Simulation summary

NbRuFePt in Pmmm, neutral antisite ruthenium on the niobium sublattice, 32-atom cell, from the pure elements by r²SCAN+rVV10 (remark: doubtful: it includes the strain energy of another functional's geometry) -> ΔE_f 2.18 eV
Co2AlSi2 in P-3m1, lithium replacing aluminum, 1 in 6 by DFT-PBEsol -> average DOS within approximately ±0.4 eV of the Fermi level 0.422 states/eV per atom
NbSnS2Se2 in P-3m1, aluminum replacing tin, 1 in 4 by SCAN+rVV10 (remark: doubtful: it includes the strain energy of another functional's geometry) -> substitution energy E_sub -1.74 eV
Mn3SnC in Pm-3m, phosphorus replacing carbon, 1 in 8 by DFT-r2SCAN -> substitution energy E_sub 0.07 eV